DFT results

[r2SCAN meta-GGA] cubic AlCDy3 (Pm-3m, No. 221): pressure coefficient of the highest-frequency mode = -5.0 cm-1/GPa, Grüneisen parameter γ_i of the highest-wavenumber mode = -1.57, lowest Grüneisen parameter among modes from 50 cm-1 upward = -1.57, elastic bulk modulus = 85 GPa
[r2SCAN meta-GGA] monoclinic dysprosium tantalate (P2/c, No. 13): Dy a-axis RMS displacement at 298 K = 0.060 Å, rms displacement of Dy along the b axis at 298 K = 0.062 Å, 298 K rms displacement ⟨u_c²⟩^(1/2) of dysprosium atoms = 0.061 Å, Ta a-axis RMS displacement at 298 K = 0.055 Å, rms displacement of Ta along the b axis at 298 K = 0.058 Å, 298 K rms displacement ⟨u_c²⟩^(1/2) of tantalum atoms = 0.052 Å